Simulation summary

| formula | space group | system | method | result |
|---|---|---|---|---|
| RhSnF<sub>6</sub> | R-3 | - | SevenNet-l3i5 (machine-learned potential) | G<sub>H</sub> 22.57 GPa; Young's modulus E in the Hill approximation 56.67 GPa; elastic stiffness constant C<sub>11</sub> 62.00 GPa; elastic stiffness constant C<sub>12</sub> 11.28 GPa; elastic stiffness constant C<sub>13</sub> 36.19 GPa; elastic stiffness constant C<sub>33</sub> 73.93 GPa |
| YNa<sub>3</sub>Cl<sub>6</sub> | R-3 | - | PET-OMAD-S+D3(BJ) (machine-learned potential) | G<sub>H</sub> 9.26 GPa; Young's modulus E in the Hill approximation 24.64 GPa; elastic stiffness constant C<sub>11</sub> 31.76 GPa; elastic stiffness constant C<sub>12</sub> 16.34 GPa; elastic stiffness constant C<sub>13</sub> 21.68 GPa; elastic stiffness constant C<sub>33</sub> 40.38 GPa |
| Ag<sub>3</sub>Ti<sub>2</sub> | Cmcm | - | PET-OMat-S (machine-learned potential) | G<sub>H</sub> 35.77 GPa; Young's modulus E in the Hill approximation 96.45 GPa; Poisson's ratio (Hill) 0.348; aggregate compressional wave velocity V<sub>P</sub> 4.362 km s⁻¹; transverse sound velocity v<sub>t</sub> of the polycrystalline aggregate 2.106 km s⁻¹; Θ<sub>D</sub> (elastic) 272.6 K |
| CdSc2O4 | Fd-3m | at 4 GPa | CHGNet 0.3.0 (machine-learned potential) | G<sub>H</sub> 36.15 GPa; Young's modulus E in the Hill approximation 100.4 GPa; elastic stiffness constant C<sub>11</sub> 180.4 GPa; elastic stiffness constant C<sub>12</sub> 135.1 GPa; elastic stiffness constant C<sub>44</sub> 49.44 GPa; Poisson's ratio (Hill) 0.389 |
| Al<sub>7</sub>Co<sub>2</sub>Fe<sub>2</sub> | C2/m | - | EAM (force field) | G<sub>H</sub> 22.95 GPa; Young's modulus E in the Hill approximation 63.28 GPa; Poisson's ratio (Hill) 0.379; aggregate compressional wave velocity V<sub>P</sub> 5.304 km s⁻¹; transverse sound velocity v<sub>t</sub> of the polycrystalline aggregate 2.345 km s⁻¹; Θ<sub>D</sub> (elastic) 318.6 K |
| InHF<sub>2</sub> | P6<sub>3</sub>/mmc | - | Hartree-Fock | G<sub>H</sub> 3.12 GPa; Young's modulus E in the Hill approximation 8.71 GPa; elastic stiffness constant C<sub>11</sub> 19.69 GPa; elastic stiffness constant C<sub>12</sub> 11.77 GPa; elastic stiffness constant C<sub>13</sub> 10.41 GPa |
| WV<sub>6</sub> | R-3 | - | PET-OMAD-S (machine-learned potential) | G<sub>H</sub> 26.83 GPa; Young's modulus E in the Hill approximation 76.69 GPa; elastic stiffness constant C<sub>11</sub> 207.1 GPa; elastic stiffness constant C<sub>12</sub> 162.0 GPa; elastic stiffness constant C<sub>13</sub> 167.8 GPa; elastic stiffness constant C<sub>33</sub> 218.8 GPa |
| Hf<sub>5</sub>InN<sub>4</sub> | C2/m | - | PET-OMat-S (machine-learned potential) | G<sub>H</sub> 66.14 GPa; Young's modulus E in the Hill approximation 176.2 GPa; Poisson's ratio (Hill) 0.332; aggregate compressional wave velocity V<sub>P</sub> 4.624 km s⁻¹; transverse sound velocity v<sub>t</sub> of the polycrystalline aggregate 2.318 km s⁻¹; Θ<sub>D</sub> (elastic) 318.6 K |